According to r2SCAN meta-GGA, an O atom (neighbours Ga at 1.82 Å (which has 4 O), Ga at 1.85 Å (4 O), Ga at 2.01 Å (4 O); 2.6 Å from the defect) at interstitial H (charge -1; as H on metal; nearest metals Ga at 1.6 Å, In at 2.7 Å, Ga at 2.7 Å, Ga at 2.9 Å and Zn at 2.9 Å) in a-InGaZnO₄ at a low density of 5.24 g/cm³ (remark: such values missed their lab check; a learned potential made the glass; usually not the lowest form at this charge) has a nuclear quadrupole coupling constant C_Q of ¹⁷O of 5.12 MHz and an EFG tensor asymmetry of 0.72. At the r2SCAN meta-GGA level, an O atom (bonded to 3 In and 1 Ga; 3.72 Å from the defect) at an O vacancy holding one H (charge -1; as H on metal; the missing O was bonded to 1 In and 3 Ga; nearest metals Ga at 1.8 Å, Ga at 2.2 Å, In at 2.2 Å, Ga at 2.4 Å and Ga at 3.0 Å) in amorphous oxide with a metal composition of In:Ga:Zn = 1:3:2 (remark: such values missed their lab check; a learned potential made the glass; metals trap two of the electrons, and in HSE06 such forms are almost never as stable as charge +1; includes a lasting rearrangement of the glass) shows a nuclear quadrupole coupling constant C_Q of ¹⁷O of -2.62 MHz and an EFG tensor asymmetry of 0.43. At the r2SCAN meta-GGA level, an O atom (bonded to 4 In; 3.64 Å from the defect) at an O vacancy holding two H (charge +2; as one H on metal and a hydroxyl; the missing O was bonded to 1 In and 2 Ga; nearest metals Ga at 1.7 Å, Ga at 2.2 Å, In at 2.4 Å, In at 3.2 Å and Ga at 3.4 Å) in amorphous ternary oxide containing indium and gallium in a mole ratio of 3 to 1 (remark: such values missed their lab check; a learned potential made the glass; includes a lasting rearrangement of the glass) shows a nuclear quadrupole coupling constant C_Q of ¹⁷O of 3.16 MHz and an EFG tensor asymmetry of 0.35. At the HSE06 on r2SCAN geometries level, an O atom (bonded to 2 In and 1 Ga; 2.94 Å from the defect) at an O vacancy holding one H (charge +1; as H on metal; the missing O was bonded to 3 In and 1 Zn; nearest metals Zn at 1.9 Å, In at 2.1 Å, In at 2.5 Å, In at 2.6 Å and Zn at 3.5 Å) in amorphous In-Ga-Zn oxide (In:Ga:Zn = 2:1:1) (remark: such values missed their lab check; a learned potential made the glass) shows a nuclear quadrupole coupling constant C_Q of ¹⁷O of 5.12 MHz. According to HSE06 on r2SCAN geometries, an O atom (bonded to 1 In and 2 Ga; 2.69 Å from the defect) at interstitial H (charge -1; as a hydroxyl; nearest metals Ga at 2.3 Å, Zn at 2.3 Å, In at 2.6 Å, Ga at 2.8 Å and Ga at 3.0 Å) in amorphous oxide with a metal composition of In:Ga:Zn = 1:2:1 (remark: such values missed their lab check; a learned potential made the glass; it may ionize in a larger cell; metals trap two of the electrons, and in HSE06 such forms are almost never as stable as charge +1) has a nuclear quadrupole coupling constant C_Q of ¹⁷O of 4.33 MHz. At the r2SCAN meta-GGA level, an O atom (bonded to 3 Ga at 1.80 to 2.04 Å) in Ga₂O₃ in the amorphous phase (melt-quench model no. 3, without defects) (remark: such values missed their lab check; a learned potential made the glass) shows a nuclear quadrupole coupling constant C_Q of ¹⁷O of 5.57 MHz and an EFG tensor asymmetry of 0.46. At the HSE06 on r2SCAN geometries level, an O atom (bonded to 1 In, 1 Ga and 1 Zn; 2.73 Å from the defect) at an O vacancy holding one H (charge +1; as H on metal; the missing O was bonded to 1 Ga and 2 Zn; nearest metals Ga at 1.8 Å, Zn at 1.9 Å, Zn at 2.3 Å, Zn at 2.6 Å and Ga at 3.3 Å) in amorphous In-Ga-Zn oxide (In:Ga:Zn = 1:3:6) (remark: such values missed their lab check; a learned potential made the glass) shows a nuclear quadrupole coupling constant C_Q of ¹⁷O of 4.46 MHz. At the r2SCAN meta-GGA level, an O atom (bonded to 4 In at 2.16 to 2.19 Å) in amorphous oxide with a metal composition of In:Ga:Zn = 4:1:1 (melt-quench model no. 1, without defects) (remark: such values missed their lab check; a learned potential made the glass) shows a nuclear quadrupole coupling constant C_Q of ¹⁷O of -0.78 MHz and an EFG tensor asymmetry of 0.61. At the HSE06 on r2SCAN geometries level, an O atom (bonded to 1 In and 2 Ga; 3.44 Å from the defect) at interstitial H (charge -1; as a hydroxyl; nearest metals In at 2.6 Å, In at 2.8 Å, In at 2.9 Å, Ga at 3.0 Å and In at 3.1 Å) in amorphous In-Ga-Zn oxide (In:Ga:Zn = 2:2:1) (remark: such values missed their lab check; a learned potential made the glass; the structure isn't a minimum in HSE06; metals trap two of the electrons, and in HSE06 such forms are almost never as stable as charge +1; includes a lasting rearrangement of the glass) shows a nuclear quadrupole coupling constant C_Q of ¹⁷O of 5.83 MHz.